DFT results

At the r²SCAN level, Pd2Ag5Au2 in No. 2 shows a unscreened plasma energy of free electrons of 6.69 eV, a least unscreened plasma energy over polarisations of 5.97 eV, a plasmonic quality −ε1/ε2 at 633 nm of 0.76, a sunlight absorbed by an opaque piece of 29 %, a daylight through a 10 nm film of 37 % and a width of hyperbolic range of 0.00 eV.
At the r²SCAN level, Li2BaZn2Si2 in No. 166 shows a unscreened plasma energy of free electrons of 2.89 eV, a least unscreened plasma energy over polarisations of 2.06 eV, a lowest plasmon of 11.75 eV, a sunlight absorbed by an opaque piece of 61 %, a daylight through a 10 nm film of 43 % and a width of hyperbolic range of 0.00 eV.
According to r²SCAN, Ru2HfAl in No. 123 has a unscreened plasma energy of free electrons of 5.27 eV, a least unscreened plasma energy over polarisations of 5.12 eV, a lowest plasmon of 21.61 eV, a sunlight absorbed by an opaque piece of 49 %, a daylight through a 10 nm film of 26 % and a width of hyperbolic range of 0.00 eV.
According to r²SCAN, ScPdAl in No. 62 has a unscreened plasma energy of free electrons of 3.76 eV, a least unscreened plasma energy over polarisations of 2.81 eV, a lowest plasmon of 13.63 eV, a plasmonic quality −ε1/ε2 at 633 nm of 0.10, a sunlight absorbed by an opaque piece of 40 % and a daylight through a 10 nm film of 24 %.
According to r2SCAN+rVV10, SrScAs in No. 139 has a unscreened plasma energy of free electrons of 2.23 eV, a least unscreened plasma energy over polarisations of 0.93 eV, a lowest plasmon of 13.79 eV, a sunlight absorbed by an opaque piece of 67 %, a daylight through a 10 nm film of 59 % and a width of hyperbolic range of 0.14 eV.
According to r²SCAN, BaSr3Zn in No. 221 has a unscreened plasma energy of free electrons of 2.05 eV, a lowest plasmon of 4.08 eV, a width of clear window above plasmon of 0.00 eV, a plasmonic quality −ε1/ε2 at 633 nm of 0.85, a sunlight absorbed by an opaque piece of 40 % and a daylight through a 10 nm film of 55 %.
According to r²SCAN, Gd2HfN3 in No. 164 has a unscreened plasma energy of free electrons of 4.70 eV, a least unscreened plasma energy over polarisations of 3.56 eV, a lowest plasmon of 1.87 eV, an interband onset of 0.33 eV, a width of clear window above plasmon of 0.52 eV and a sunlight absorbed by an opaque piece of 49 %.
At the r²SCAN level, SrIn5 in P6/mmm shows a unscreened plasma energy of free electrons of 5.74 eV, a least unscreened plasma energy over polarisations of 4.27 eV, a lowest plasmon of 10.94 eV, a plasmonic quality −ε1/ε2 at 633 nm of 1.4, a sunlight absorbed by an opaque piece of 20 % and a daylight through a 10 nm film of 19 %.
At the r²SCAN level, SrPtZn2Al in Imm2 shows a unscreened plasma energy of free electrons of 5.35 eV, a least unscreened plasma energy over polarisations of 4.03 eV, a lowest plasmon of 11.01 eV, a plasmonic quality −ε1/ε2 at 633 nm of 1.0, a sunlight absorbed by an opaque piece of 28 % and a daylight through a 10 nm film of 30 %.
At the r²SCAN level, V6NiPd in No. 200 shows a unscreened plasma energy of free electrons of 2.42 eV, a least unscreened plasma energy over polarisations of 2.17 eV, a lowest plasmon of 11.15 eV, a plasmonic quality −ε1/ε2 at 633 nm of 0.38, a sunlight absorbed by an opaque piece of 33 % and a daylight through a 10 nm film of 14 %.
At the r²SCAN level, Pt7CuGe2 in No. 139 shows a unscreened plasma energy of free electrons of 4.63 eV, a least unscreened plasma energy over polarisations of 4.52 eV, a lowest plasmon of 21.95 eV, a plasmonic quality −ε1/ε2 at 633 nm of 0.28, a sunlight absorbed by an opaque piece of 33 % and a daylight through a 10 nm film of 21 %.
At the r²SCAN level, Nd3Co13B2 in No. 191 shows a unscreened plasma energy of free electrons of 3.02 eV, a least unscreened plasma energy over polarisations of 2.90 eV, a lowest plasmon of 13.74 eV, a plasmonic quality −ε1/ε2 at 633 nm of 0.22, a sunlight absorbed by an opaque piece of 37 % and a daylight through a 10 nm film of 22 %.
At the r²SCAN level, PbTa3S6 in No. 193 shows a unscreened plasma energy of free electrons of 2.29 eV, a least unscreened plasma energy over polarisations of 0.68 eV, a lowest plasmon of 0.85 eV, an interband onset of 0.38 eV, a width of clear window above plasmon of 0.50 eV and a sunlight absorbed by an opaque piece of 68 %.
At the r²SCAN level, YIr2GaB in No. 63 shows a unscreened plasma energy of free electrons of 3.68 eV, a least unscreened plasma energy over polarisations of 2.97 eV, a lowest plasmon of 16.50 eV, a sunlight absorbed by an opaque piece of 47 %, a daylight through a 10 nm film of 29 % and a width of hyperbolic range of 0.00 eV.
According to r²SCAN, RhPdAuSn in No. 47 has a unscreened plasma energy of free electrons of 2.64 eV, a least unscreened plasma energy over polarisations of 2.20 eV, a plasmonic quality −ε1/ε2 at 633 nm of 0.16, a sunlight absorbed by an opaque piece of 40 %, a daylight through a 10 nm film of 24 % and a width of hyperbolic range of 0.00 eV.
At the r²SCAN level, Y6Cu2Ag in No. 71 shows a unscreened plasma energy of free electrons of 1.83 eV, a least unscreened plasma energy over polarisations of 1.43 eV, a lowest plasmon of 12.00 eV, a plasmonic quality −ε1/ε2 at 633 nm of 0.41, a sunlight absorbed by an opaque piece of 41 % and a daylight through a 10 nm film of 31 %.
At the r²SCAN level, Sc4NiRu2Zn in No. 166 shows a unscreened plasma energy of free electrons of 4.41 eV, a least unscreened plasma energy over polarisations of 4.35 eV, a lowest plasmon of 13.56 eV, a plasmonic quality −ε1/ε2 at 633 nm of 0.07, a sunlight absorbed by an opaque piece of 41 % and a daylight through a 10 nm film of 36 %.
At the r²SCAN level, Hf3NiAu2Al3 in No. 189 shows a unscreened plasma energy of free electrons of 2.59 eV, a least unscreened plasma energy over polarisations of 1.95 eV, a lowest plasmon of 15.96 eV, a sunlight absorbed by an opaque piece of 44 %, a daylight through a 10 nm film of 22 % and a width of hyperbolic range of 0.00 eV.
According to r²SCAN, Sc3TiGa12 in No. 123 has a unscreened plasma energy of free electrons of 5.78 eV, a least unscreened plasma energy over polarisations of 5.63 eV, a lowest plasmon of 14.76 eV, a plasmonic quality −ε1/ε2 at 633 nm of 0.08, a sunlight absorbed by an opaque piece of 33 % and a daylight through a 10 nm film of 12 %.
At the r²SCAN level, Y4Rh2IrCu in No. 123 shows a unscreened plasma energy of free electrons of 4.75 eV, a least unscreened plasma energy over polarisations of 4.19 eV, a lowest plasmon of 10.53 eV, a plasmonic quality −ε1/ε2 at 633 nm of 0.53, a sunlight absorbed by an opaque piece of 39 % and a daylight through a 10 nm film of 45 %.
At the r²SCAN level, Mg4PdAg5 in No. 12 shows a unscreened plasma energy of free electrons of 7.65 eV, a least unscreened plasma energy over polarisations of 7.29 eV, a lowest plasmon of 7.58 eV, a plasmonic quality −ε1/ε2 at 633 nm of 3.3, a sunlight absorbed by an opaque piece of 16 % and a daylight through a 10 nm film of 47 %.
At the r²SCAN level, MoRu in No. 12 shows a unscreened plasma energy of free electrons of 5.70 eV, a least unscreened plasma energy over polarisations of 5.03 eV, a lowest plasmon of 11.07 eV, a plasmonic quality −ε1/ε2 at 633 nm of 0.09, a sunlight absorbed by an opaque piece of 30 % and a daylight through a 10 nm film of 10 %.
According to r²SCAN, YAg4Al8 in No. 139 has a unscreened plasma energy of free electrons of 4.56 eV, a least unscreened plasma energy over polarisations of 4.44 eV, a lowest plasmon of 14.18 eV, a plasmonic quality −ε1/ε2 at 633 nm of 0.12, a sunlight absorbed by an opaque piece of 32 % and a daylight through a 10 nm film of 12 %.
At the r²SCAN level, Zr3TiN4 in R-3m shows a unscreened plasma energy of free electrons of 7.05 eV, a least unscreened plasma energy over polarisations of 6.99 eV, a lowest plasmon of 3.11 eV, a width of clear window above plasmon of 0.00 eV, a plasmonic quality −ε1/ε2 at 633 nm of 6.0 and a sunlight absorbed by an opaque piece of 15 %.